formula; space group; system; functional; remark; result
Sc3GaO6; R3; -; MACE-MPA-0+D3(BJ) (machine-learned potential); -; formation energy per atom -3.31 eV atom⁻¹
TiMo; P4/mmm; -; MACE-MPA-0 (machine-learned potential); -; volume 16.0 Å³ per atom
InScGaAlSe6; R3; -; SevenNet-0 (machine-learned potential); -; "C44 16.57 GPa; ν_VRH 0.382; speed of sound (longitudinal, polycrystalline) 4.163 km/s; transverse acoustic velocity v_T in polycrystalline form 1.817 km/s; elastic Debye temperature θ_D 213.0 K"
ordered Cd0.25Zn0.75; Pmm2; -; DFT-PBE; -; volume 17.3 Å³ per atom
anatase-type SnO2; I41/amd; -2% uniaxial strain along [110]; DFT-PBEsol; -; "total energy per atom referenced to zero strain 2.016 meV atom⁻¹; longitudinal stress in uniaxial tension (+) or compression (−) -2.200 GPa"
FePtPdNi; P2/m; +3% [100] uniaxial strain; DFT-PBEsol; -; volume 13.3 Å³ per atom
GaAlBN3; Cm; at 4 GPa; DFT (LDA); -; volume 9.0 Å³ per atom
Ag3Cu3Sn2; P-6m2; -1.2% [1-100] uniaxial strain; MACE-MPA-0 (machine-learned potential); -; volume 17.0 Å³ per atom
ZrMoO6; Pmm2; -; DFT-PBEsol; -; distance from Mo to its farthest first-shell neighbor 1.946 angstrom
NaAgCl2; P-3m1; -2.25% (0001) biaxial strain, out-of-plane dimension fixed; DFT-PBE; doubtful; directionally averaged hole effective mass (harmonic mean) 1.323 m0
Ag2PbHfS4; C2/m; -; DFT-PBEsol; -; volume 22.0 Å³ per atom
Nb2CGe MAX phase; -; -; DFT-r2SCAN; -; density of states N(E) averaged over approximately E_F ± 0.2 eV 0.331 states/eV per atom
ordered In0.75Al0.25N; Cmmm; -; DFT-r2SCAN; without LO-TO splitting; highest phonon wavenumber at q = 0 (without LO–TO splitting) 631 cm⁻¹
rutile MnF2; P42/mnm; +1.2% biaxial strain in the (001) plane; MACE-MPA-0 (machine-learned potential); not the ground state; frequency of the lowest Γ-point optical mode (negative values denote imaginary frequencies) 72.57 cm⁻¹
Li5NCl2; R-3m; +1.5% [1-100] uniaxial strain; r²SCAN+D3(BJ)-ATM; -; volume 13.3 Å³ per atom
FeCo9; Amm2; at 3 GPa; DFT-PBE; -; "unit-cell edge length a 4.041 angstrom; unit-cell edge length b 2.486 angstrom; unit cell dimension c 21.50 angstrom; density 9.012 g/cm3; mean nearest-neighbour (NN) spacing 2.471 angstrom; shortest Fe–X distance (X in the first shell) 2.483 angstrom"